Task: estimate the r²SCAN on r²SCAN+rVV10 geometries result for a C atom (bonded to 3 F and C; C-F 1.34 to 1.35 Å, C-C 1.53 Å) of intact adsorbed hexafluoroacetylacetone (enol) on clean (111) surface of iridium (adsorbate coverage of 0.98 per nm²).
Answer: initial-state Bader charge of C (no core hole) 1.85 e, atoms-in-molecules (AIM) charge on C with the core vacancy present and its charge counted 0.86 e and increase in the adsorbate's Bader electron population with the core hole (an overestimate of the charge transfer) 0.65

Task: estimate the r²SCAN on r²SCAN+rVV10 geometries result for a C atom (in C2F4; bonded to 2 F and C, and to O of the surface) of reacted C2F4 (turned into C2HF4O (with OH from the slab, on Si)) on (101) face of alpha-cristobalite SiO₂ carrying 4.9 hydroxyls per square nanometre as single silanols (adsorbate coverage of 0.61 per nm²) (remark: other products may be lower).
Answer: initial-state Bader charge of C (no core hole) 1.82 e, atoms-in-molecules (AIM) charge on C with the core vacancy present and its charge counted 0.75 e and increase in the adsorbate's Bader electron population with the core hole (an overestimate of the charge transfer) 0.73